GLLB-SC gives kesterite SnZnCu2S4 ([001] axis strained uniaxially by -4.5%) a calculated direct gap E_g,dir of 1.110 eV.

PBEsol predicts that GaInCdSe2Te2 (#5) ([001] axis strained uniaxially by +2.4%) has a calculated direct gap E_g,dir of 0.897 eV.